{"compound": "Mg3P2", "space_group": "P-3m1", "system": "V_Mg (q = 0) center (6-fold site), 30 atoms per supercell", "method": "PBEsol", "remark": "doubtful: the moment doesn't fit the electron count, so bands are partly filled on this k-mesh", "total spin magnetic moment of the cell [μ_B]": 0.836, "maximum atom-resolved spin moment [μ_B]": 0.038}
{"compound": "MgZn5S6", "space_group": "Cm", "system": "Cu_Zn center (site 4 of 5), 1-in-15 replacement", "method": "r²SCAN", "total spin magnetic moment of the cell [μ_B]": 1, "maximum atom-resolved spin moment [μ_B]": 0.379}